At the r2SCAN meta-GGA level, cubic lanthanum copper silicide La3Cu4Si4 (I-43m) shows a calculated band gap of 0.0 eV.